| Compound | System | Functional | Remark | ¹⁷O quadrupole coupling constant (C_Q) [MHz] |
|---|---|---|---|---|
| non-crystalline In–Ga–Zn oxide with [In]:[Ga]:[Zn] = 2:1:3 | O atom (bonded to 1 In, 1 Ga and 1 Zn; 3.08 Å from the defect) at an O vacancy (charge 0; the missing O was bonded to 1 In, 1 Ga and 1 Zn; nearest metals Ga at 1.7 Å, Zn at 1.7 Å, In at 2.2 Å, In at 3.0 Å and Zn at 3.3 Å) | HSE06 on r²SCAN geometries | such values missed their lab check; a learned potential made the glass; the sign means little, as η is near 1 | 5.65 |
| amorphous In2O3 | O atom (bonded to 4 In; 3.50 Å from the defect) (the higher in coupling of 2 such) at an O vacancy (charge +2; the missing O was bonded to 3 In; nearest metals In at 2.2 Å, In at 2.3 Å, In at 2.4 Å, In at 3.1 Å and In at 3.2 Å) | HSE06 on r²SCAN geometries | such values missed their lab check; a learned potential made the glass; the sign means little, as η is near 1 | -1.91 |
| non-crystalline In–Ga–Zn oxide with [In]:[Ga]:[Zn] = 4:1:1 | O atom (bonded to 3 In; 2.47 Å from the defect) at an O vacancy (charge +2; the missing O was bonded to 3 In and 1 Ga; nearest metals Ga at 2.3 Å, In at 2.6 Å, In at 2.6 Å, In at 2.6 Å and Zn at 2.7 Å) | HSE06 on r²SCAN geometries | such values missed their lab check; a learned potential made the glass | 5.25 |
| amorphous In-Zn-O with In:Zn = 1:3 | O atom (bonded to 3 Zn; to 4 Zn without the defect; 3.19 Å from the defect) at an O vacancy holding two H (charge 0; as two H on metals; the missing O was bonded to 4 Zn; nearest metals Zn at 1.7 Å, Zn at 2.0 Å, Zn at 2.5 Å, Zn at 3.1 Å and Zn at 3.4 Å) | HSE06 on r²SCAN geometries | such values missed their lab check; a learned potential made the glass; includes a lasting rearrangement of the glass | 5.16 |
| amorphous In-Ga-Zn oxide (In:Ga:Zn = 3:1:1) | O atom (bonded to 3 In and 1 Ga at 2.01 to 2.19 Å), defect-free, quenched sample 5 | HSE06 on r²SCAN geometries | such values missed their lab check; a learned potential made the glass | -1.28 |
| amorphous In-Ga oxide (In:Ga = 1:2) | O atom (bonded to 1 In and 2 Ga at 1.85 to 2.09 Å), defect-free, quenched sample 7 | HSE06 on r²SCAN geometries | such values missed their lab check; a learned potential made the glass | 6.42 |
| amorphous Ga-Zn-O with Ga:Zn = 5:1 | O atom (bonded to 2 Ga; to 2 Ga and 1 Zn without the defect; 1.55 Å from the defect) at interstitial H (charge -1; as a hydroxyl; nearest metals Ga at 2.3 Å, Ga at 2.4 Å, Ga at 2.4 Å, Zn at 2.7 Å and Ga at 3.1 Å) | HSE06 on r²SCAN geometries | such values missed their lab check; a learned potential made the glass; metals trap two of the electrons; includes a lasting rearrangement of the glass | 4.30 |
| non-crystalline In–Ga–Zn oxide with [In]:[Ga]:[Zn] = 1:4:1 | O atom (bonded to 2 In and 1 Ga; to 1 In and 2 Ga without the defect; 1.51 Å from the defect) at an O vacancy (charge +2; the missing O was bonded to 1 In and 2 Ga; nearest metals Ga at 2.1 Å, In at 2.1 Å, Ga at 2.6 Å, Ga at 3.0 Å and In at 3.5 Å) | HSE06 on r²SCAN geometries | such values missed their lab check; a learned potential made the glass | 5.16 |